Simulation summary

Q: What does PET-MAD-S 1.6+D3(BJ) (machine-learned potential) give for B4Te3SeS4 [P1]?
A: The formation energy is -0.2 eV/atom.

Task: estimate the r²SCAN+SOC result for the (0001) surface of Pt2Ag [P-3m1] (14.0 Å film) (remark: doubtful).
Answer: work function 5.8 eV

Task: estimate the PBEsol result for Cu$_2$CdGeS$_3$Se [Cm] (remark: without LO-TO splitting).
Answer: highest zone-center phonon frequency 359 cm-1

Task: estimate the r2SCAN result for substitutional Ti on the Y site in Y$_2$ScTe$_2$ [P4/mbm] (1 in every 12 substituted).
Answer: substitution energy 1.7 eV

Task: estimate the r2SCAN result for Zr$_2$V$_3$IrGa$_2$ [Imm2] (remark: doubtful).
Answer: computed band gap 0.0 eV

Q: What does r2SCAN give for the Ca$_2$BN$_2$Cl (0 0 1) surface [Pnma] (9.0 Å thick)?
A: The ionization energy is 3.1 eV.

Task: estimate the r2SCAN result for the (010) surface of Hg3Zn2Se2Te3 [Cm] (6.5 Å film).
Answer: mean distance to the nearest neighbour 2.561 Å, distance between the film's outermost nuclei 4.997 Å and shortest distance between two atoms 2.402 Å

Q: What does r²SCAN+SOC give for Ta$_2$Rh$_3$ [Fdd2]?
A: The density of states within about 0.2 eV of the Fermi level is 0.645 states/eV per atom.

Task: estimate the HSE06 result for substitutional Pd on the Sn site in Ca$_2$SnO$_4$ [Pbam] (1 in every 4 substituted).
Answer: computed widest gap near the Fermi level 3.244 eV and computed gap between filled and empty levels 3.244 eV
When undoped Ca2SnO4 (Pbam) is measured, the band gap is 5.05 eV.

Task: estimate the PBEsol result for rutile MoO$_2$ [P4$_2$/mnm] (remark: doubtful: differences from other cells or methods may come from unequal k-meshes, smearings or other settings).
Answer: largest spin moment on one atom 1.200 μB

Task: estimate the r2SCAN result for Ag$_2$Cu$_3$Al$_8$ [Cmmm].
Answer: volume 16 Å³/atom

Q: What does LDA+U give for the K$_2$VCl$_3$F (0 1 0) surface [Immm] (4.9 Å thick) (remark: not the ground state; doubtful: it includes the strain energy of another functional's geometry)?
A: The surface energy is 0.4 J/m2.

Task: estimate the r²SCAN+D4 result for a neutral Au monovacancy (13-fold site) in Au$_4$Ag$_3$Al [P4/mmm] (pure-element reservoirs, 32-atom supercell).
Answer: formation energy 0.8 eV

Task: estimate the optB86b-vdW result for substitutional Br on the Te site in PdTeI [P4$_2$/mmc] (1 in every 8 substituted).
Answer: density of states within about 0.4 eV of the Fermi level 0.483 states/eV per atom

Q: What does rev-vdW-DF2 give for ordered MoSnSe$_{2.5}$S$_{1.5}$ [Pm]?
A: The formation energy is -0.3 eV/atom.

Q: What does r2SCAN give for the ScCuSnS$_3$ (1 1 0) surface [Cmc2$_1$] (10.8 Å thick)?
A: The computed band gap is 1.6 eV.

Q: What does TM give for a film, in (10$\bar{1}$0) orientation, of SrMgGa$_4$ (roughly 12 angstroms thick, using the ordered phase's crystallographic axes, outermost gallium atoms replaced by lead) (remark: doubtful)?
A: The density of states within about 0.2 eV of the Fermi level is 0.420 states/eV per atom.

Task: estimate the DD-r²SCANH result for a neutral S monovacancy (next to 1 Ag, 1 Y and 2 Zr) in YAgZrS$_4$ [Imma] (28 atoms/cell).
Answer: computed widest gap near the Fermi level 1.727 eV and computed gap between filled and empty levels 1.727 eV

Q: What does optB88-vdW give for substitutional Pt on the Cd site in wurtzite-stannite Cu$_2$CdSiS$_4$ (1 in every 4 substituted) (remark: doubtful: it includes the strain energy of another functional's geometry)?
A: The substitution energy is 2.1 eV.

Task: estimate the HSEsol result for a neutral P antisite on the As site in La$_8$As$_3$PSe$_4$ [R$\bar{3}$m] (32 atoms/cell).
Answer: density of states within about 0.4 eV of the Fermi level 0.343 states/eV per atom

Task: estimate the PBEsol result for substitutional As on the Te site (site 1 of 2) in ordered Cd$_{0.25}$Zn$_{0.75}$S$_{0.5}$Te$_{0.5}$ [P3m1] (1 in every 8 substituted).
Answer: substitution energy 0.8 eV

Task: estimate the r2SCAN result for substitutional Br on the P site (site 1 of 2) in YPSe [Cm] (1 in every 10 substituted).
Answer: lattice constant a 5.524 Å, lattice constant b 17.17 Å, lattice constant c 3.913 Å, mean distance from the doped site to its 2 nearest neighbours 3.043 Å and change in volume per atom 3.204 %

Task: estimate the PBEsol result for La$_2$CoSi [R3m] (remark: without LO-TO splitting).
Answer: highest zone-center phonon frequency 345 cm-1

Task: estimate the HSE06 result for substitutional Nb on the W site (next to 6 Te) in ordered W$_{0.5}$Mo$_{0.5}$Se$_{0.5}$Te$_{1.5}$ [P$\bar{6}$m2] (1 in every 6 substituted).
Answer: computed widest gap near the Fermi level 0.391 eV and computed gap between filled and empty levels 0.000 eV